Computed values

DFT-r2SCAN predicts that Sr2AgSi3 in Fmmm has a shortest Si–Si distance of 2.36 Å, a distance between the nearest silver and silicon atoms of 2.51 Å, a distance between the nearest strontium and silicon atoms of 3.29 Å and a distance between the nearest strontium and silver atoms of 3.37 Å. DFT-r2SCAN predicts that Ca3Au2As in P-3m1 has a distance between the nearest calcium and gold atoms of 3.02 Å and a distance between the nearest calcium and arsenic atoms of 3.08 Å. DFT-r2SCAN gives Mg3(AsO4)2 in P2_1/c a distance between the nearest arsenic and oxygen atoms of 1.67 Å and a distance between the nearest magnesium and oxygen atoms of 1.97 Å. DFT-r2SCAN gives Y3Cu3Ga in C2/m a distance between the nearest copper and gallium atoms of 2.44 Å, a shortest Cu–Cu distance of 2.50 Å and a distance between the nearest yttrium and copper atoms of 2.93 Å. DFT-r2SCAN gives Y8P3OS4 in R-3m a distance between the nearest yttrium and oxygen atoms of 2.63 Å, a distance between the nearest yttrium and phosphorus atoms of 2.73 Å and a distance between the nearest yttrium and sulfur atoms of 2.79 Å. DFT-r2SCAN gives Yb2Sn in P6_3/mmc a distance between the nearest ytterbium and tin atoms of 3.07 Å and a shortest Yb–Yb distance of 3.42 Å. DFT-r2SCAN predicts that BaSr3Pd2O4F4 in P4mm has a distance between the nearest palladium and oxygen atoms of 2.04 Å, a distance between the nearest strontium and fluorine atoms of 2.48 Å and a distance between the nearest barium and fluorine atoms of 2.62 Å. r²SCAN+U+rVV10 predicts that Mn3GeCl8 in R-3m has a distance between the nearest manganese and chlorine atoms of 2.55 Å and a distance between the nearest germanium and chlorine atoms of 2.65 Å.